DFT results

Calculations on a neutral interstitial N atom (N_i) in AuAg (#166) (32-atom cell) with PBE yield a maximum host-atom displacement Δr_max of 0.264 Å. Calculations on a neutral F interstitial in Ga3AlN4 (P3m1) (32-atom cell) with PBE yield a maximum host-atom displacement Δr_max of 0.122 Å. With r2SCAN, we obtain for a neutral Te interstitial in Mg8S4Se3Te (P3m1) (48-atom cell) a maximum host-atom displacement Δr_max of 1.772 Å. Calculations on a neutral Nb self-interstitial (Nb_i) in NbMoSe3Te (#156) (24-atom cell) with r²SCAN+rVV10 yield a maximum host-atom displacement Δr_max of 0.043 Å. Calculations on a neutral Ti self-interstitial (Ti_i) in BaSrTiSnO6 (#25) (30-atom cell) with LDA yield a maximum host-atom displacement Δr_max of 0.860 Å. With PBEsol, we obtain for a neutral interstitial C atom (C_i) in tungsten mononitride (#186) (36-atom cell) a maximum host-atom displacement Δr_max of 1.459 Å. With r2SCAN, we obtain for a neutral N vacancy (site 1 of 4) in Mg2SnSiN4 (Pc) (32-atom cell) a maximum host-atom displacement Δr_max of 0.188 Å. With r2SCAN, we obtain for a neutral interstitial Li atom (Li_i) in Tl3AsSe2S (#8) (28-atom cell) a maximum host-atom displacement Δr_max of 1.080 Å. With PBEsol, we obtain for a neutral Cd self-interstitial (Cd_i) in BaCd2Sb2 (#164) (30-atom cell) a maximum host-atom displacement Δr_max of 0.107 Å. With r2SCAN, we obtain for a neutral P interstitial in Nb2AsP (Cc) (32-atom cell) (remark: doubtful: the result may have an error that comes from the set-up or the analysis) a maximum host-atom displacement Δr_max of 1.871 Å. Calculations on a neutral Al self-interstitial (Al_i) in InAlS3 (#161) (30-atom cell) with r2SCAN yield a maximum host-atom displacement Δr_max of 1.749 Å. Calculations on a neutral interstitial O atom (O_i) in platinum ditelluride (#164) (27-atom cell) with PBE+D3(BJ) yield a maximum host-atom displacement Δr_max of 0.372 Å. Calculations on a neutral S self-interstitial (S_i) in RbLuS2 (#166) (28-atom cell) with r2SCAN yield a maximum host-atom displacement Δr_max of 1.027 Å. With PBEsol, we obtain for a neutral Cu interstitial in Ba2F2BrCl (P4mm) (24-atom cell) a maximum host-atom displacement Δr_max of 0.165 Å. With PBEsol, we obtain for a neutral Sb self-interstitial (Sb_i) in lithium thioantimonite (#148) (28-atom cell) a maximum host-atom displacement Δr_max of 2.650 Å. With PBEsol, we obtain for a neutral Cu interstitial in Sc2InGaO6 (P-3m1) (30-atom cell) a maximum host-atom displacement Δr_max of 0.811 Å.